| Crystal | Space group | System | Method | Remark | Result |
|---|---|---|---|---|---|
| a-HfO₂ between two TiN(001) contacts (5.2 extra O/nm²) | - | Hf atom (bonded to 6 O at 1.96 to 2.20 Å and 1 N at 2.57 Å; 2.1 Å from the defect's centre; 2.5 Å into the amorphous HfO2 from the electrode's outer plane) at an O vacancy (2.1 Å into the amorphous HfO2 from the electrode's outer plane) in a stack | PBEsol ΔSCF on r²SCAN geometries | atoms' shifts narrowly missed their lab check; one small model of the interface; the stack has a lower, rebuilt form; includes a wider rearrangement of the stack; atoms move off their sites; the oxide's binding energies are probably too high | Hf 4f BE shift vs. HfF₄(g) (solid from EF, gas from E_vac) -8.93 eV |
| alpha-quartz SiO2 | P3221 | C on O's site next to Sn on Si's site, charge -1, spin 1/2, about C1 symmetry, nucleus: O with 2 Si at 1.60 to 1.61 Å, 2.86 Å from the atom with the most spin | HSE06 | - | ¹⁷O principal hyperfine coupling constant (smallest in magnitude) -5.08 MHz; intermediate-magnitude principal value of the ¹⁷O hyperfine tensor -5.12 MHz; largest-magnitude principal value of the ¹⁷O hyperfine tensor -10.2 MHz; core-polarization contribution to the ¹⁷O isotropic hyperfine coupling constant 1.03 MHz |